Calculated properties

Calculations on Sn impurity at the hcp Ru (11-21)[1-100] symmetric tilt GB (boundary loaded with 1.19 solute atoms per nm²) with RPBE (remark: the same calculation in r2SCAN missed its lab check) yield a most negative segregation energy among the sites, from the most stable site in bulk Ru (negative = attractive) of -0.50 eV.